Calculated properties

Task: estimate the r²SCAN+rVV10 result for K2S3 (Cmc21).
Answer: modulus of rigidity 12 GPa and E-modulus 31 GPa

Q: What does r²SCAN give for RhAs2 (P21/c)?
A: The modulus of rigidity is 92 GPa and the E-modulus is 228 GPa.

Q: What does r²SCAN give for ThUC2 (R-3m)?
A: The modulus of rigidity is 74 GPa and the E-modulus is 189 GPa.

Q: What does r²SCAN give for SrTa7O9 (P4/mmm)?
A: The modulus of rigidity is 142 GPa and the E-modulus is 355 GPa.

Task: estimate the r²SCAN result for Sc4InN3 (P6_3/mmc).
Answer: modulus of rigidity 105 GPa and E-modulus 253 GPa

Task: estimate the r²SCAN+rVV10 result for MgZn4S5 (P3m1).
Answer: modulus of rigidity 30 GPa and E-modulus 80 GPa

Task: estimate the r²SCAN result for monoclinic PdSe2.
Answer: modulus of rigidity 31 GPa and E-modulus 79 GPa

Q: What does r²SCAN+rVV10 give for Ba4Ge2Te5Se3 (P1)?
A: The modulus of rigidity is 14 GPa and the E-modulus is 35 GPa.

Q: What does r²SCAN+U give for AgMnO2 (C2/m)?
A: The modulus of rigidity is 36 GPa and the E-modulus is 98 GPa.

Task: estimate the r²SCAN result for Zr4BN2 (C2/m).
Answer: modulus of rigidity 113 GPa and E-modulus 278 GPa

Q: What does r²SCAN give for HfZr2N4 (Pnma)?
A: The modulus of rigidity is 102 GPa and the E-modulus is 262 GPa.

Task: estimate the r²SCAN result for Rh4SnSb (Cmcm).
Answer: modulus of rigidity 64 GPa and E-modulus 173 GPa